Formula & Case & Theory & Remark & Result \\
\hline
gaseous Rh(NMe2)2⁺ & singlet, cation of: bis(dimethylamido)rhodium & PBE0-D3(BJ)//ωB97X-D3(BJ) & a ground state's spin is unsure & electronic energy of the triplet relative to the singlet 0.07 eV; electronic energy of the quintet relative to the singlet 0.27 eV \\
gas-phase reaction Co(OAc)2 → Co(OAc) + OAc & - & a collision-limit estimate on r2SCAN-D4//PBE0-D3(BJ) & not checked against measurements & log10 of an upper bound on the high-pressure rate constant in s⁻¹ (200 °C) -30.1; log10 of an upper bound on the high-pressure rate constant in s⁻¹ (300 °C) -21.4; log10 of an upper bound on the high-pressure rate constant in s⁻¹ (400 °C) -15.3 \\
amorphous SiO2 with 4.1 OH per nm² & reaction O-H* + RuO4 → O-RuO3(OH)* at a full inhibitor layer of butyl(dimethylamino)dimethylsilane (bound by SiMe2(nBu)(NMe2) + H* → SiC6H15* + C2H7N; 2.1 per nm²), less one molecule per cell,, 1.45 nm² cell, gas at 10 Pa & transition-state theory on rev-vdW-DF2//r2SCAN+rVV10 & not checked against measurements; one patch of a glass that a learned potential made; the slab has a lower form; with estimated vibrations & log10 of the rate constant of the reaction from the adsorbed state in s⁻¹ (250 °C) -0.9 \\
Si & Ge$_{Si}$-Zn$_{Si}$ associate, charge +1, spin 3/2, about C3v symmetry, nucleus: Si with 4 Si at 2.36 Å, 5.92 Å from the atom with the most spin, mean of 3 alike & PBEsol on HSE06 geometries & the ground state is unsure; probably depends on the cell's size; sensitive to the k-mesh; the isotropic part lacks core polarization & isotropic ²⁹Si hyperfine coupling a -2.64 MHz; axial ²⁹Si hyperfine coupling b (A∥ = a + 2b) -1.27 MHz \\